Simulation summary

compound & symmetry & system & functional & remark & computed widest gap near the Fermi level [eV] & net spin moment of the cell [μB] \\
\hline
Cs$_6$OTe$_2$ & P$\bar{3}$ & antimony atom occupying a tellurium lattice site ($\mathrm{Sb_{Te}}$), on 1 of 6 sublattice sites & DD-RSH-CAM & doubtful & 1.633 & 1 \\